DFT results

| Crystal | Case | Functional | Remark | Result |
|---|---|---|---|---|
| unsupported 3-cation-layer HfO₂ (1̄01) slab cleaved from the monoclinic P21/c phase | without adsorbed species | r²SCAN+rVV10 | not checked against measurements; the film left that phase as it relaxed, and what it became depends on the search; the k-mesh can miss a band edge | ionisation energy (mean of both faces) 7.23 eV; electron affinity (mean of both faces) 2.68 eV; theoretical band gap (counting any surface states) 4.55 eV |
| a free-standing (001) film of 6 cation layers cut from antipolar orthorhombic (Pbca) ZrO2 | indexed on a 10.1 × 5.3 × 5.1 Å cell, at +3% biaxial strain, bare | one-shot HSE06 on r²SCAN+rVV10 orbitals and geometries | this method missed its lab check; the k-mesh can miss a band edge | ionisation energy (from the bulk band edge, mean of both faces) 8.83 eV |
| a free-standing (111) film of 5 cation layers cut from polar orthorhombic (Pca21) Hf0.5Zr0.5O2 | polar axis c, Hf and Zr in alternate planes, with 1 × (Cl⁻ added on the positive face and H⁺ added on the negative face) per 45 Å² cell | one-shot HSE06 on r²SCAN+rVV10 orbitals and geometries | this method missed its lab check; sensitive to the arrangement of H; the k-mesh can miss a band edge | ionisation energy (from the bulk band edge, polarization's positive face) 8.62 eV; ionisation energy (from the bulk band edge, polarization's negative face) 7.18 eV |